DFT results

r2SCAN+U+rVV10 run on ordered Rb0.5K0.5FeCl4 [C2/m, No. 12] finished: 3p orbital population per Cl atom (occupied states) = 5.6, barycentre of the filled part of the Cl 3p band referenced to the valence band edge E_v = -1.29 eV
r2SCAN run on K2SrCeF8 [I-4m2] finished: 3p orbital population per K atom (occupied states) = 6.0, barycentre of the filled part of the K 3p band referenced to the valence band edge E_v = -8.80 eV, 5d orbital population per Ce atom (occupied states) = 1.1, barycentre of the filled part of the Ce 5d band referenced to the valence band edge E_v = -2.10 eV, 4f orbital population per Ce atom (occupied states) = 0.8, barycentre of the filled part of the Ce 4f band referenced to the valence band edge E_v = -1.04 eV
r2SCAN run on La2Pd3Ga [Fmmm, No. 69] finished: 4s orbital population per Ga atom (occupied states) = 1.2, occupied Ga 4s band center relative to the Fermi level = -6.56 eV, 4p orbital population per Ga atom (occupied states) = 2.0, occupied Ga 4p band center relative to the Fermi level = -2.40 eV
r2SCAN run on MgPt3Zn2 [P4/mmm, No. 123] finished: 5d orbital population per Pt atom (occupied states) = 9.3, occupied Pt 5d band center relative to the Fermi level = -3.33 eV, 3d orbital population per Zn atom (occupied states) = 10, occupied Zn 3d band center relative to the Fermi level = -7.38 eV
r2SCAN+rVV10 run on ZnBr2 [I4_1/acd, No. 142] finished: 3d orbital population per Zn atom (occupied states) = 10, barycentre of the filled part of the Zn 3d band referenced to the valence band edge E_v = -5.54 eV, 4p orbital population per Br atom (occupied states) = 5.6, barycentre of the filled part of the Br 4p band referenced to the valence band edge E_v = -1.61 eV
r2SCAN+rVV10 run on (H3O)BF4 [P-1, No. 2] finished: 2p orbital population per F atom (occupied states) = 5.5, barycentre of the filled part of the F 2p band referenced to the valence band edge E_v = -1.86 eV
r2SCAN run on SrHf(AsO4)2 [P-3, No. 147] finished: 2p orbital population per O atom (occupied states) = 5.0, barycentre of the filled part of the O 2p band referenced to the valence band edge E_v = -2.35 eV
r2SCAN run on BaAuAl3 [Cmcm, No. 63] finished: 5p orbital population per Ba atom (occupied states) = 5.9, occupied Ba 5p band center relative to the Fermi level = -13.29 eV, 5d orbital population per Au atom (occupied states) = 9.6, occupied Au 5d band center relative to the Fermi level = -5.22 eV, 3p orbital population per Al atom (occupied states) = 2.4, occupied Al 3p band center relative to the Fermi level = -2.84 eV
r2SCAN run on Ca3Zn3Al8 [Immm] finished: 3d orbital population per Zn atom (occupied states) = 9.9, occupied Zn 3d band center relative to the Fermi level = -7.81 eV, 3p orbital population per Al atom (occupied states) = 2.6, occupied Al 3p band center relative to the Fermi level = -3.09 eV
r2SCAN run on Nb2RhIr3 [Cmmm, No. 65] finished: 4d orbital population per Nb atom (occupied states) = 4.1, occupied Nb 4d band center relative to the Fermi level = -3.58 eV, 4d orbital population per Rh atom (occupied states) = 8.2, occupied Rh 4d band center relative to the Fermi level = -3.47 eV, 5d orbital population per Ir atom (occupied states) = 7.9, occupied Ir 5d band center relative to the Fermi level = -3.61 eV
r2SCAN+rVV10 run on La4Bi3N2 [C2/m] finished: 5d orbital population per La atom (occupied states) = 1.8, occupied La 5d band center relative to the Fermi level = -2.28 eV, 4f orbital population per La atom (occupied states) = 0.2, occupied La 4f band center relative to the Fermi level = -1.49 eV, 6s orbital population per Bi atom (occupied states) = 1.7, occupied Bi 6s band center relative to the Fermi level = -10.06 eV
r2SCAN+U run on AgNiTc2O8 [C2/m, No. 12] finished: 2p orbital population per O atom (occupied states) = 4.8, occupied O 2p band center relative to the Fermi level = -5.46 eV
r2SCAN+U run on MgCoAs2O7 [P2_1/c, No. 14] finished: 3d orbital population per Co atom (occupied states) = 7.2, barycentre of the filled part of the Co 3d band referenced to the valence band edge E_v = -2.34 eV, 4s orbital population per As atom (occupied states) = 0.5, barycentre of the filled part of the As 4s band referenced to the valence band edge E_v = -9.51 eV, 4p orbital population per As atom (occupied states) = 1.2, barycentre of the filled part of the As 4p band referenced to the valence band edge E_v = -5.62 eV
r2SCAN run on Mg3NiRh2 [Cmmm, No. 65] finished: 3d orbital population per Ni atom (occupied states) = 9.1, occupied Ni 3d band center relative to the Fermi level = -1.32 eV, 4d orbital population per Rh atom (occupied states) = 8.9, occupied Rh 4d band center relative to the Fermi level = -1.87 eV
r2SCAN run on Sc2Ti4Sn3N3 [C2/c, No. 15] finished: 3d orbital population per Sc atom (occupied states) = 1.8, occupied Sc 3d band center relative to the Fermi level = -2.99 eV, 3d orbital population per Ti atom (occupied states) = 2.8, occupied Ti 3d band center relative to the Fermi level = -2.60 eV, 5s orbital population per Sn atom (occupied states) = 1.4, occupied Sn 5s band center relative to the Fermi level = -7.91 eV
r2SCAN run on La2Ir5Ga2 [R-3m] finished: 4s orbital population per Ga atom (occupied states) = 1.1, occupied Ga 4s band center relative to the Fermi level = -7.48 eV, 4p orbital population per Ga atom (occupied states) = 2.1, occupied Ga 4p band center relative to the Fermi level = -3.98 eV
r2SCAN run on ZrSn2O6 [P-31m, No. 162] finished: 4d orbital population per Zr atom (occupied states) = 1.6, barycentre of the filled part of the Zr 4d band referenced to the valence band edge E_v = -2.94 eV, 5s orbital population per Sn atom (occupied states) = 0.6, barycentre of the filled part of the Sn 5s band referenced to the valence band edge E_v = -6.17 eV, 5p orbital population per Sn atom (occupied states) = 0.9, barycentre of the filled part of the Sn 5p band referenced to the valence band edge E_v = -3.64 eV
r2SCAN run on Ca3ScGa4 [P4/mmm, No. 123] finished: 3d orbital population per Sc atom (occupied states) = 1.8, occupied Sc 3d band center relative to the Fermi level = -1.87 eV, 4s orbital population per Ga atom (occupied states) = 1.5, occupied Ga 4s band center relative to the Fermi level = -6.03 eV, 4p orbital population per Ga atom (occupied states) = 2.6, occupied Ga 4p band center relative to the Fermi level = -1.77 eV
r2SCAN+rVV10 run on EuYbI4 [P2/m, No. 10] finished: 5p orbital population per I atom (occupied states) = 5.2, barycentre of the filled part of the I 5p band referenced to the valence band edge E_v = -4.30 eV
r2SCAN run on WPt9Al2 [P4/mmm, No. 123] finished: 5d orbital population per W atom (occupied states) = 4.8, occupied W 5d band center relative to the Fermi level = -4.23 eV, 5d orbital population per Pt atom (occupied states) = 8.9, occupied Pt 5d band center relative to the Fermi level = -3.97 eV, 3p orbital population per Al atom (occupied states) = 2.1, occupied Al 3p band center relative to the Fermi level = -5.17 eV
r2SCAN run on HfRuRhZn [Pmmm, No. 47] finished: 3d orbital population per Zn atom (occupied states) = 9.9, occupied Zn 3d band center relative to the Fermi level = -6.80 eV
r2SCAN run on ScCoCuGa [F-43m, No. 216] finished: 3d orbital population per Sc atom (occupied states) = 2.1, occupied Sc 3d band center relative to the Fermi level = -2.27 eV, 3d orbital population per Co atom (occupied states) = 7.8, occupied Co 3d band center relative to the Fermi level = -2.29 eV, 3d orbital population per Cu atom (occupied states) = 9.7, occupied Cu 3d band center relative to the Fermi level = -3.64 eV
r2SCAN+rVV10 run on C26H24CoN2O12 [P-1] finished: 2p orbital population per C atom (occupied states) = 2.5, barycentre of the filled part of the C 2p band referenced to the valence band edge E_v = -5.85 eV, 2p orbital population per O atom (occupied states) = 4.8, barycentre of the filled part of the O 2p band referenced to the valence band edge E_v = -5.04 eV
r2SCAN run on Ca2Ni4GeP3 [P-4m2, No. 115] finished: 3d orbital population per Ni atom (occupied states) = 8.9, occupied Ni 3d band center relative to the Fermi level = -2.30 eV, 4s orbital population per Ge atom (occupied states) = 1.6, occupied Ge 4s band center relative to the Fermi level = -9.09 eV, 4p orbital population per Ge atom (occupied states) = 3.1, occupied Ge 4p band center relative to the Fermi level = -3.97 eV
r2SCAN run on Dy3GaO6 [Cmc21] finished: 2p orbital population per O atom (occupied states) = 4.9, barycentre of the filled part of the O 2p band referenced to the valence band edge E_v = -1.76 eV
r2SCAN+U run on La2NiO3F2 [Cccm, No. 66] finished: 5d orbital population per La atom (occupied states) = 1.1, barycentre of the filled part of the La 5d band referenced to the valence band edge E_v = -3.05 eV, 4f orbital population per La atom (occupied states) = 0.2, barycentre of the filled part of the La 4f band referenced to the valence band edge E_v = -2.05 eV, 3d orbital population per Ni atom (occupied states) = 8.2, barycentre of the filled part of the Ni 3d band referenced to the valence band edge E_v = -3.02 eV
r2SCAN run on ordered LaAgSn0.5Si0.5 [P3m1, No. 156] finished: 5d orbital population per La atom (occupied states) = 2.1, occupied La 5d band center relative to the Fermi level = -2.53 eV, 4f orbital population per La atom (occupied states) = 0.2, occupied La 4f band center relative to the Fermi level = -1.82 eV, 4d orbital population per Ag atom (occupied states) = 9.7, occupied Ag 4d band center relative to the Fermi level = -5.43 eV
r2SCAN+U run on Li2FeP2O7 [P2_1, No. 4] finished: 3d orbital population per Fe atom (occupied states) = 6.2, barycentre of the filled part of the Fe 3d band referenced to the valence band edge E_v = -3.23 eV, 3p orbital population per P atom (occupied states) = 1.1, barycentre of the filled part of the P 3p band referenced to the valence band edge E_v = -7.12 eV, 2p orbital population per O atom (occupied states) = 5.1, barycentre of the filled part of the O 2p band referenced to the valence band edge E_v = -4.83 eV
r2SCAN run on CeZr2N4 [R-3m, No. 166] finished: 2p orbital population per N atom (occupied states) = 4.0, barycentre of the filled part of the N 2p band referenced to the valence band edge E_v = -2.42 eV
r2SCAN run on Zr4TiBi [C2/c, No. 15] finished: 4d orbital population per Zr atom (occupied states) = 3.1, occupied Zr 4d band center relative to the Fermi level = -1.31 eV, 3d orbital population per Ti atom (occupied states) = 2.9, occupied Ti 3d band center relative to the Fermi level = -1.10 eV, 6s orbital population per Bi atom (occupied states) = 1.6, occupied Bi 6s band center relative to the Fermi level = -11.56 eV
r2SCAN run on Cs2RbAg2F7 [I4/mmm] finished: 2p orbital population per F atom (occupied states) = 5.7, occupied F 2p band center relative to the Fermi level = -3.41 eV
r2SCAN run on CuAg7 [R-3m, No. 166] finished: 3d orbital population per Cu atom (occupied states) = 9.8, occupied Cu 3d band center relative to the Fermi level = -2.46 eV, 4d orbital population per Ag atom (occupied states) = 9.9, occupied Ag 4d band center relative to the Fermi level = -4.82 eV